Computed values

formula & case & functional & remark & result \\
\hline
Cl_O in a-InGaZnO4 & at an O site originally bonded to Zn at 1.91 Å, In at 2.16 Å, In at 2.16 Å, In at 2.29 Å & HISS & a learned potential made the glass; not checked against measurements; one site in one model & reaction energy for filling the oxygen vacancy with ½Cl2 (charge state 0 → +1, Fermi level at the CBM, negative if favorable) -1.39 eV; reaction energy for filling the oxygen vacancy with ½Cl2 (charge state +2 → +1, Fermi level at the CBM, negative if favorable) -2.95 eV \\
Cl on O's site in amorphous In-Zn oxide (In:Zn = 1:3) & at an O site originally bonded to Zn at 2.02 Å, In at 2.11 Å, In at 2.11 Å, In at 2.45 Å & DD-PBE0 & a learned potential made the glass; not checked against measurements; one site in one model & reaction energy for filling the oxygen vacancy with ½Cl2 (charge state +2 → +1, Fermi level at the CBM, negative if favorable) -1.02 eV \\